Computed values

* cubic Y₂O₃, pair made of Y-site Ge and Y-site Zr (GeY–ZrY), charge +1, spin 1/2, on the Y site with 6 O at a mean 2.28 Å and the Y site with 6 O at a mean 2.28 Å, about C1 symmetry, nucleus: O with 1 Ge at 1.85 Å and 3 Y at 2.34 to 2.52 Å, 1.85 Å from the atom with the most spin: DD-PBE0 on HSE06 geometries (remark: this charge is never the stable one) ¹⁷O A_iso -49.9 MHz, ¹⁷O anisotropic hfi parameter (A∥ − a)/2 -13.3 MHz, nuclear quadrupole coupling constant of ¹⁷O -5.38 MHz, integrated spin magnetization in the atom's Voronoi volume 0.081 electrons